DFT results

crystal, system, method, remark, interstitial B energy relative to the most stable B site there [eV]
B interface diffusion at the Mo(110) ∥ β-Si3N4(0001) CSL interface, "matched at 15:2 surface cells, rotated by 19.5°, Si3N4 strained by 3.6% and 1.5%", r²SCAN, this method missed its lab check; an idealized interface; some host atoms leave their sites in the lowest form, 0.00